Simulation summary

Crystal & Space group & Case & Functional & Remark & Surface energy σ [J m⁻²] \\
\hline
Zr$_3$FeN(110) surface & Cmcm, No. 63 & d$_{slab}$ = 6.2 Å & r2SCAN+rVV10 & - & 2.29 \\
Ti$_2$TaNb$_8$(100) surface & C2/m, No. 12 & d$_{slab}$ = 11.6 Å & PET-OMat-S (machine-learned potential) & - & 2.07 \\
Ba$_2$In$_2$O$_5$ (barium indate) & C2/m, No. 12 & (001)-oriented surface, d$_{slab}$ = 17.8 Å & DFT-HSE06 & - & 1.01 \\
Mg$_5$LaAg$_4$(110) surface & P4/mmm, No. 123 & d$_{slab}$ = 9.3 Å & DFT (LDA) & doubtful: it includes the strain energy of another functional's geometry & 1.00 \\
CuAl$_5$(101) surface & P4/mmm, No. 123 & d$_{slab}$ = 8.2 Å & vdW-DF3-opt2 & doubtful: it includes the strain energy of another functional's geometry & 1.18 \\
SrLa$_2$(110) surface & I4/mmm, No. 139 & d$_{slab}$ = 5.3 Å & DFT-HSE06 & doubtful: it includes the strain energy of another functional's geometry & 0.57 \\
Pd8AgGa2 & C2/m & (110) surface, 7.6 Å film & DFT (LDA) & doubtful: it includes the strain energy of another functional's geometry & 2.01 \\
Bi$_2$Se$_2$Te(100) surface & Immm, No. 71 & d$_{slab}$ = 8.5 Å & DFT-PBEsol & - & 0.28 \\
Sc4Rh2CuZn & R-3m & (10-10) surface, 3.9 Å film & DFT-PBEsol & - & 1.58 \\
Hf2CrN3 & Immm & (001) surface, 9.2 Å film & DFT-r2SCAN & - & 2.79 \\
V$_{10}$Mn(100) surface & C2/m, No. 12 & d$_{slab}$ = 13.7 Å & DFT-PBEsol & - & 3.05 \\
RhAl$_2$(10$\bar{1}$0) surface & P$\bar{6}$2m, No. 189 & d$_{slab}$ = 18.4 Å & DFT-r2SCAN & - & 1.86 \\
MgScZr$_2$(110) surface & Pmm2, No. 25 & d$_{slab}$ = 7.7 Å & HISS & doubtful: it includes the strain energy of another functional's geometry & 1.53 \\
CoNi2Ga3 & P4/mmm & (101) surface, 10.7 Å film & DFT-r2SCAN & - & 1.82 \\
Ruddlesden-Popper Ba$_2$ZrO$_4$(100) surface & I4/mmm, No. 139 & d$_{slab}$ = 10.4 Å & PET-OMAD-S (machine-learned potential) & - & 0.93 \\
MgSc2Fe & P4/mmm & (110) surface, 4.4 Å film & DFT (LDA) & doubtful: it includes the strain energy of another functional's geometry & 1.43 \\
VMo$_2$(001) surface & I4/mmm, No. 139 & d$_{slab}$ = 13.8 Å & rev-vdW-DF2 & doubtful: it includes the strain energy of another functional's geometry & 3.78 \\
InGa2Sb3 & Cmc21 & (010) surface, 11.4 Å film & DFT-PBEsol & - & 0.42 \\
Zr3Co2Cu & P4/mmm & (110) surface, 9.0 Å film & EAM (force field) & - & 2.01 \\
RhNi$_2$Zn$_3$(101) surface & P4/mmm, No. 123 & d$_{slab}$ = 5.5 Å & DFT-r2SCAN & - & 2.12 \\
Ta5Mo & Cmmm & (010) surface, 6.9 Å film & DFT-r2SCAN & - & 2.70 \\
Nb4VGa3 & I4/mcm & (101) surface, 11.1 Å film & DFT-r2SCAN & - & 2.34 \\
Mn$_5$FeCo$_6$(010) surface & Cmmm, No. 65 & d$_{slab}$ = 6.0 Å & DFT-PBEsol & - & 2.83 \\
Mg2Pt & I4/mcm & (101) surface, 18.9 Å film & DFT-HSE06 & doubtful: it includes the strain energy of another functional's geometry & 1.20 \\
IrCuZnGa(100) surface & I$\bar{4}$m2, No. 119 & d$_{slab}$ = 9.5 Å & r2SCAN+SOC & - & 1.61 \\
Ni$_8$Ga$_2$Sb(001) surface & C2/m, No. 12 & d$_{slab}$ = 10.9 Å & DFT-r2SCAN & - & 2.10 \\
AcOCl (actinium oxychloride) & P4/nmm, No. 129 & (100)-oriented surface, d$_{slab}$ = 6.3 Å & DFT-PBEsol & - & 0.80 \\
CsRbCd2P2 & P-3m1 & (11-20) surface, 4.4 Å film & DFT-HSE06 & - & 0.29 \\
Mg$_3$Sc$_3$CuGe$_2$(10$\bar{1}$0) surface & P$\bar{6}$2m, No. 189 & d$_{slab}$ = 12.1 Å & DFT-PBEsol & - & 1.36 \\
V$_4$Mo$_5$(110) surface & C2/m, No. 12 & d$_{slab}$ = 7.4 Å & MACE-MPA-0 (machine-learned potential) & - & 3.25 \\
Ag6Cu & R-3m & (11-20) surface, 4.3 Å film & WC & doubtful: it includes the strain energy of another functional's geometry & 1.43 \\
HfPd8Al2 & Immm & (010) surface, 10.3 Å film & MACE-MPA-0 (machine-learned potential) & - & 1.78 \\